{"compound": "reaction Ti(N(CH3)2)2Cl2* + SiI3* → Ti(N(CH3)2)2Cl* + SiClI3* on Si-terminated C54-TiSi2(111)", "method": "rev-vdW-DF2", "remark": "this method missed its lab check; a lower path, on which other bonds change too, may exist; further bonds break past the saddle", "activation energy relative to the separately adsorbed reactants [eV]": 1.71}